DFT results

formula & space group & system & functional & remark & highest-frequency Γ mode without LO–TO splitting [1/cm] \\
\hline
CsMg$_{4}$PAs$_{2}$ & P4/mmm, #123 & 3 GPa & r²SCAN+D3(BJ) & without LO-TO splitting & 345 \\
Sr2Ru4Ge2AsP & Amm2 & - & r2SCAN & without LO-TO splitting & 382 \\